DFT results

hexagonal Cs6HfS4 [P63mc] by r2SCAN+rVV10 -> K0 12 GPa
hexagonal Ca2Pd6P3 [P-62m] by r²SCAN -> K0 121 GPa
monoclinic CuV5O12 [C2] by r2SCAN+U -> K0 72 GPa
Sc5Pt4Hg [P4/mmm] by r²SCAN -> K0 130 GPa